Calculated properties

crystal & space group & functional & calculated E_g,dir − E_g (LAK) [eV] \\
\hline
AgZnVO4 & No. 7 & LAK & 0.04 \\
Tl2Lu3AsSe4 & No. 166 & LAK & 1.29 \\
Heusler Ru2TiSn & - & LAK & 0.13 \\